gas-phase SiH3(OCH2CF3) fragmenting into SiH2(OCH2CF3) and atomic hydrogen
functional: PBE0-D3(BJ)//ωB97X-D3(BJ)
remark: not checked against measurements
bond dissociation energy at 0 K: 3.72 eV

gas-phase dissociation APTES → CH3CH2OSi(OCH2CH3)CH2CH2CH2NH2 + OEt, parent molecule: (3-aminopropyl)triethoxysilane
functional: PBE0-D3(BJ)//ωB97X-D3(BJ)
remark: not checked against measurements; a structure keeps a stray imaginary mode
bond dissociation energy at 0 K: 4.81 eV

gas-phase CH3CF2 fragmenting into CH3CF and atomic fluorine, parent molecule: 1,1-difluoroethyl radical
functional: r2SCAN-D4//ωB97X-D3(BJ)
remark: not checked against measurements
bond dissociation energy at 0 K: 4.99 eV

the gas-phase dissociation BH2(vinyl) → BH(vinyl) + H
functional: CCSD(T)//ωB97X-D3(BJ)
remark: not checked against measurements
bond dissociation energy at 0 K: 4.44 eV

unimolecular gas-phase decomposition of Ag(N2) to Ag + N2
functional: r2SCAN-D4//ωB97X-D3(BJ)
remark: not checked against measurements
bond dissociation energy at 0 K: 0.02 eV

the gas-phase dissociation NiBr2 → NiBr + Br
functional: CCSD(T)//ωB97X-D3(BJ)
remark: not checked against measurements
bond dissociation energy at 0 K: 3.19 eV

gas-phase dissociation BMe2(NH2) → BMe2 + NH2
functional: r2SCAN-D4//ωB97X-D3(BJ)
remark: not checked against measurements
bond dissociation energy at 0 K: 5.49 eV

gas-phase dissociation HfCl4(NCMe) → HfCl3(NCMe) + Cl, NCMe: acetonitrile
functional: r2SCAN-D4//ωB97X-D3(BJ)
remark: not checked against measurements
bond dissociation energy at 0 K: 4.48 eV

the gas-phase dissociation RuO(OH) → RuO + OH
functional: r2SCAN-D4//ωB97X-D3(BJ)
remark: not checked against measurements; a ground state's spin is unsure
bond dissociation energy at 0 K: 3.54 eV

gas-phase dissociation Cu(NH2)(acac) → Cu(acac) + NH2, acac: acetylacetonato
functional: B2GP-PLYP-D3(BJ)//ωB97X-D3(BJ)
remark: not checked against measurements; the double hybrid and the other functionals disagree
bond dissociation energy at 0 K: 1.67 eV

gas-phase dissociation SiMe3(CH2Ph) → SiMe2(CH2Ph) + CH3
functional: r2SCAN-D4//ωB97X-D3(BJ)
remark: not checked against measurements
bond dissociation energy at 0 K: 3.60 eV

gas-phase PO2(OH) fragmenting into PO(OH) and atomic oxygen
functional: PBE0-D3(BJ)//ωB97X-D3(BJ)
remark: not checked against measurements
bond dissociation energy at 0 K: 4.92 eV

the gas-phase dissociation ZnEt(SMe) → ZnEt + SMe
functional: ωB97M-V//ωB97X-D3(BJ)
remark: not checked against measurements
bond dissociation energy at 0 K: 3.33 eV

gas-phase dissociation MoCpF2 → MoCpF + F
functional: r2SCAN-D4//ωB97X-D3(BJ)
remark: not checked against measurements; a ground state's spin is unsure
bond dissociation energy at 0 K: 4.95 eV

gas-phase dissociation Ta(vinyl)F4 → Ta(vinyl)F3 + F
functional: r2SCAN-D4//ωB97X-D3(BJ)
remark: not checked against measurements
bond dissociation energy at 0 K: 6.15 eV

gas-phase dissociation pyrazole → C3H3N2 (SMILES C1=C[N]N=C1) + H
functional: B2GP-PLYP-D3(BJ)//ωB97X-D3(BJ)
remark: not checked against measurements
bond dissociation energy at 0 K: 4.66 eV

the gas-phase dissociation Mo(NtBu)(NMe2)2 → Mo(NMe2)2 + NtBu
functional: PBE0-D3(BJ)//ωB97X-D3(BJ)
remark: not checked against measurements; a ground state's spin is unsure
bond dissociation energy at 0 K: 4.34 eV

gas-phase dissociation Ta(NtBu)(NEtMe) → Ta(NEtMe) + NtBu
functional: B2GP-PLYP-D3(BJ)//ωB97X-D3(BJ)
remark: not checked against measurements; spin-contaminated
bond dissociation energy at 0 K: 6.32 eV

bond scission in a free FeH2(CO)2 molecule to form FeH2(CO) and CO
functional: ωB97M-V//ωB97X-D3(BJ)
remark: not checked against measurements; a ground state's spin is unsure
bond dissociation energy at 0 K: 1.19 eV

gas-phase dissociation Ga(MeCp)Me → GaMe + MeCp
functional: ωB97M-V//ωB97X-D3(BJ)
remark: not checked against measurements
bond dissociation energy at 0 K: 1.11 eV

the gas-phase dissociation AlCl(OSiH3) → Al(OSiH3) + Cl
functional: r2SCAN-D4//ωB97X-D3(BJ)
remark: not checked against measurements
bond dissociation energy at 0 K: 3.28 eV

gas-phase dissociation RuMe → Ru + CH3
functional: B2GP-PLYP-D3(BJ)//ωB97X-D3(BJ)
remark: not checked against measurements; an atom's spin-orbit lowering may be too small
bond dissociation energy at 0 K: 2.22 eV

gas-phase dissociation SiMe2(NiPr2) → SiMe(NiPr2) + CH3
functional: ωB97M-V//ωB97X-D3(BJ)
remark: not checked against measurements
bond dissociation energy at 0 K: 1.96 eV

the gas-phase dissociation Te(CF3) → Te + CF3
functional: r2SCAN-D4//ωB97X-D3(BJ)
remark: not checked against measurements
bond dissociation energy at 0 K: 2.07 eV

gas-phase TaH3 fragmenting into TaH2 and atomic hydrogen
functional: r2SCAN-D4//ωB97X-D3(BJ)
remark: not checked against measurements; a ground state's spin is unsure
bond dissociation energy at 0 K: 3.12 eV

the gas-phase dissociation GeH2(OH2) → GeH(OH2) + H
functional: r2SCAN-D4//ωB97X-D3(BJ)
remark: not checked against measurements
bond dissociation energy at 0 K: 2.92 eV

the gas-phase dissociation Nb(NtBu)(OH)2 → Nb(OH)2 + NtBu
functional: B2GP-PLYP-D3(BJ)//ωB97X-D3(BJ)
remark: not checked against measurements
bond dissociation energy at 0 K: 5.44 eV

gas-phase dissociation AlEtCl2 → AlEtCl + Cl
functional: CCSD(T)//ωB97X-D3(BJ)
remark: not checked against measurements
bond dissociation energy at 0 K: 5.11 eV

gas-phase dissociation Mn(iPr-amd) → Mn + iPr-amd, iPr-amd: N,N'-diisopropylacetamidinato
functional: ωB97M-V//ωB97X-D3(BJ)
remark: not checked against measurements
bond dissociation energy at 0 K: 2.55 eV

bond scission in a free BCl(AsH3) molecule to form BCl and AsH3
functional: PBE0-D3(BJ)//ωB97X-D3(BJ)
remark: not checked against measurements; the neutral has a lower form
bond dissociation energy at 0 K: 0.09 eV

bond scission in a free Si5H12 molecule to form Si(SiH3)3 and SiH3
functional: CCSD(T)//ωB97X-D3(BJ)
remark: not checked against measurements
bond dissociation energy at 0 K: 3.12 eV

gas-phase dissociation TaCl(NMe2) → TaCl + NMe2
functional: ωB97M-V//ωB97X-D3(BJ)
remark: not checked against measurements; a ground state's spin is unsure; spin-contaminated
bond dissociation energy at 0 K: 4.18 eV